{"compound": "zinc-blende GaAs", "space_group": "F-43m", "system": "Mg on Ga's site next to a vacancy of As, charge -2", "method": "DFT-r2SCAN", "remark": "such values missed their lab check; one k-point can split like atoms by about 0.3 eV", "arsenic 3d initial-state chemical shift in binding energy, referenced to the perfect lattice and averaged over the 2 atoms in the lower-valued of 2 distinct sets lying 3.2 Å from the centre of the defect [eV]": -0.91, "initial-state As 3d core-level binding energy shift relative to the pristine crystal for an atom 3.2 Å from the defect center (higher value of 2 inequivalent site types at that distance) [eV]": -0.75, "As 3d binding-energy shift from the defect-free crystal in the initial-state approximation (average of 2 atoms 3.8 Å from the defect center) [eV]": -0.38, "initial-state As 3d core-level binding energy shift relative to the pristine crystal for an atom 4.0 Å from the defect center [eV]": -0.65, "initial-state As 3d core-level binding energy shift relative to the pristine crystal for an atom 4.1 Å from the defect center [eV]": -0.70, "initial-state As 3d core-level binding energy shift relative to the pristine crystal for an atom 4.5 Å from the defect center [eV]": -0.46}